DFT results

(001)-oriented orthorhombic strontium thioaluminate surface (space group Fddd), outermost layer half a plane of Sr, subsurface S, from the bulk band edges | hybrid DFT (HSE06) | ionisation energy 5.2 eV
orthorhombic LaPS (space group Pnma), lanthanum vacancy defect, 4c site (0.48, 0.25, 0.85), most favorable growth conditions for this defect | r2SCAN with HSE06 band edges (remark: further charges may be stable) | midgap formation energy 2.46 eV
monoclinic CuInW2O8 (copper indium tungsten oxide) (space group C2/c), copper vacancy defect | r2SCAN with HSE06 band edges | (0/−) defect level above the top of the valence band 0.09 eV
tetragonal Zn3BeSe4 (zinc beryllium selenide) (space group I-42m), (001) surface plane, outermost layer half a plane of Zn, subsurface 2 Se | DFT (r2SCAN) | mean tensile surface stress (τ_11 + τ_22)/2 -0.2 N/m